Task: estimate the r2SCAN result for orthorhombic PdSrBa₂ (space group Immm).
Answer: N(E) within ~0.2 eV of E_F 0.626 states/eV per atom

Q: What does PBEsol give for the (100) surface of Ba2IrO4 (space group I4/mmm) (10.0 Å film)?
A: The N(E) within ~0.2 eV of E_F is 0.783 states/eV per atom.

Task: estimate the BLYP result for a (112̄0) slab of rhombohedral NbTaTi₂C₃ (space group R3m) (4.6 Å thin film).
Answer: N(E) within ~0.2 eV of E_F 0.754 states/eV per atom

Task: estimate the HSE06 result for a (101) slab of tetragonal GaNb₄Ge (space group P4/mcc) (10.0 Å thin film).
Answer: N(E) within ~0.2 eV of E_F 0.536 states/eV per atom

Q: What does PBEsol give for a (101̄0) slab of beta-diniobium carbide (20.2 Å thin film)?
A: The N(E) within ~0.2 eV of E_F is 0.533 states/eV per atom.

Task: estimate the r2SCAN result for rhombohedral Ni₂Co₂Fe (space group R3̄m).
Answer: N(E) within ~0.2 eV of E_F 0.804 states/eV per atom, spin polarization around the Fermi energy -67.04 % and maximum local spin moment 2.879 μ_B

Task: estimate the r²SCAN+SOC result for a (110) slab of tetragonal Cu₅Ag (space group P4/mmm) (3.7 Å thin film).
Answer: N(E) within ~0.2 eV of E_F 0.292 states/eV per atom

Q: What does r2SCAN give for a (101̄0) slab of hexagonal Sn₂In₃RhSr₃ (space group P6̄2m) (20.0 Å thin film) (remark: doubtful)?
A: The N(E) within ~0.2 eV of E_F is 0.622 states/eV per atom.

Q: What does r2SCAN give for a (110) slab of monoclinic InCoTi₂ (space group C2/m) (9.0 Å thin film)?
A: The N(E) within ~0.2 eV of E_F is 0.736 states/eV per atom.

Task: estimate the HSE06 result for a (101) thin film of AgSr₂ (thickness ≈ 10 Å).
Answer: N(E) within ~0.2 eV of E_F 0.768 states/eV per atom

Task: estimate the LDA+SOC result for a (010) slab of orthorhombic Sc₃As₂ (space group Pnma) (7.7 Å thin film).
Answer: N(E) within ~0.2 eV of E_F 0.992 states/eV per atom

Task: estimate the PBEsol result for a (100) slab of monoclinic Ni₄MnGe (space group C2/m) (3.7 Å thin film) (remark: doubtful).
Answer: N(E) within ~0.2 eV of E_F 0.865 states/eV per atom

Q: What does PBEsol give for the (0001) surface of CaMg3Cu3 (space group P63/m) (10.6 Å film)?
A: The N(E) within ~0.2 eV of E_F is 0.419 states/eV per atom.

Q: What does PBEsol give for a (001) slab of tetragonal AlGaHf (space group P4/nmm) (14.0 Å thin film)?
A: The N(E) within ~0.2 eV of E_F is 0.562 states/eV per atom.

Task: estimate the r²SCAN+SOC result for rhombohedral Au₆PdBa₂Si (space group R3̄m).
Answer: N(E) within ~0.2 eV of E_F 0.381 states/eV per atom

Task: estimate the PBEsol result for a (010) slab of monoclinic Sn₃InPt₂Sr₂ (space group Cm) (11.1 Å thin film).
Answer: N(E) within ~0.2 eV of E_F 0.439 states/eV per atom

Q: What does PBEsol give for a (110) slab of orthorhombic AuPd₄W (space group Pmmm) (6.8 Å thin film)?
A: The N(E) within ~0.2 eV of E_F is 0.594 states/eV per atom.

Task: estimate the PBEsol result for a (0001) thin film of rhodium (Rh) (thickness ≈ 13 Å).
Answer: N(E) within ~0.2 eV of E_F 1.729 states/eV per atom

Q: What does r2SCAN give for BeCu (space group Pm-3m)?
A: The N(E) within ~0.2 eV of E_F is 0.233 states/eV per atom and the Fermi-surface average of v_F is 11.75 10⁵ m/s.

Q: What does rMS-RPBEl give for the (010) surface of TaRu6Ga5 (space group Cmmm) (6.4 Å film)?
A: The N(E) within ~0.2 eV of E_F is 0.837 states/eV per atom.

Q: What does r²SCAN+rVV10 give for the (11-20) surface of CoCu2Al3 (space group P3m1) (8.2 Å film)?
A: The N(E) within ~0.2 eV of E_F is 0.460 states/eV per atom, the spin polarization around the Fermi energy is -12.70 % and the maximum local spin moment is 1.620 μ_B.

Task: estimate the LDA result for a (112̄0) slab of hexagonal Zn₂Sc (space group P6/mmm) (4.3 Å thin film).
Answer: N(E) within ~0.2 eV of E_F 1.218 states/eV per atom

Task: estimate the r2SCAN result for the (110) surface of Sc5Pt4Sn (space group P4/mmm) (9.2 Å film).
Answer: N(E) within ~0.2 eV of E_F 0.449 states/eV per atom

Q: What does PBEsol give for monoclinic Ag₆Au₂Mn (space group C2/m)?
A: The N(E) within ~0.2 eV of E_F is 0.344 states/eV per atom and the maximum local spin moment is 4.075 μ_B.

Q: What does r²SCAN+SOC give for a (001) slab of monoclinic Zn₂IrMg₂ (space group C2/c) (9.9 Å thin film)?
A: The N(E) within ~0.2 eV of E_F is 0.311 states/eV per atom.

Q: What does HSE06 give for the (110) surface of ScAu (space group Pm-3m) (9.5 Å film)?
A: The N(E) within ~0.2 eV of E_F is 0.684 states/eV per atom.

Task: estimate the optB88-vdW result for a (110) slab of cubic OsLaRb₂O₆ (space group Fm3̄m) (12.1 Å thin film).
Answer: N(E) within ~0.2 eV of E_F 0.504 states/eV per atom

Q: What does HISS give for a (100) slab of tetragonal CuAgMg₄ (space group I422) (16.2 Å thin film)?
A: The N(E) within ~0.2 eV of E_F is 0.339 states/eV per atom.

Q: What does HISS give for a (110) slab of half-Heusler RuHfSb (4.4 Å thin film)?
A: The N(E) within ~0.2 eV of E_F is 0.616 states/eV per atom.

Task: estimate the LDA result for a (112̄0) slab of hexagonal IrMn₂N (space group P6̄m2) (4.0 Å thin film).
Answer: N(E) within ~0.2 eV of E_F 1.070 states/eV per atom, spin polarization around the Fermi energy -2.39 % and maximum local spin moment 3.377 μ_B

Q: What does LDA give for a (112̄0) slab of trigonal Ni₂HfAs₂ (space group P3̄m1) (5.9 Å thin film)?
A: The N(E) within ~0.2 eV of E_F is 0.682 states/eV per atom.

Task: estimate the PBEsol result for a (100) slab of tetragonal Bi₄Y₅Se (space group I4/m) (4.8 Å thin film).
Answer: N(E) within ~0.2 eV of E_F 0.572 states/eV per atom